Calculated properties

Within DFT-PBEsol, magnesium orthovanadate (Mg3V2O8) (space group Cmce) ((100)-plane biaxial strain: +1.5%) is found to have a static dielectric constant κ of 10. When unstrained Mg3V2O8 (orthorhombic, Cmce) is measured, the static permittivity is 9.1 (ceramic, microwave frequency, sintered at 1050 C). Cd4ZnS5 (space group I-4m2) was studied in DFT-PBEsol (remark: doubtful), where its static dielectric constant κ equals 10. AlGaP2O8 (space group C2) was studied in DFT-PBEsol, where its static dielectric constant κ equals 4. Within DFT-r2SCAN, gallium niobate (GaNbO4) (space group F-43m) (+1.5% strain along the [110] axis, no transverse cell relaxation) is found to have a static dielectric constant κ of 4. Within DFT-r2SCAN, TeO3 (space group R-3c) (-3% biaxial strain in the (11-20) plane) is found to have a static dielectric constant κ of 12. Within DFT-r2SCAN, MgBi2ZrO6 (space group R-3) is found to have a static dielectric constant κ of 56. Mg2ZnCdSe4 (space group Cm) (+3% equibiaxial strain in (010), other strain components zero) was studied in DFT-r2SCAN, where its static dielectric constant κ equals 9. Within DFT-PBEsol, MgZnGe2P4 (space group I-4) (in the MgCdGe2P4 lattice) (remark: doubtful) is found to have a static dielectric constant κ of 14. thallous nitrate (TlNO3) (space group R3m) was studied in DFT-PBEsol, where its static dielectric constant κ equals 10. When TlNO3 (Pnma) is measured, the static permittivity is 16.5 (at 400 MHz). Ag2AlGaS4 (space group I-4) was studied in PBEsol+D3(BJ), where its static dielectric constant κ equals 9. AgInCl4 (space group I-4) (at 6 GPa) was studied in DFT-r2SCAN, where its static dielectric constant κ equals 6. Within DFT-PBEsol, Al6AsSb5 (space group Pmm2) (remark: doubtful) is found to have a static dielectric constant κ of 13. Within DFT (LDA), Sr2ScSbO6 (space group Fm-3m) is found to have a static dielectric constant κ of 41. Experiment gives Sr2ScSbO6 (tetragonal) a static permittivity of 12.5 (at 1 MHz). Li2Ta2SeS3 (space group P3m1) (ε_[1-100] = +0.75%, uniaxial) was studied in DFT-r2SCAN, where its static dielectric constant κ equals 14. Na2CdSnS4 (space group I-4) was studied in DFT-PBEsol, where its static dielectric constant κ equals 8. Na2SrO2 (space group P-3m1) was studied in DFT-PBEsol, where its static dielectric constant κ equals 12.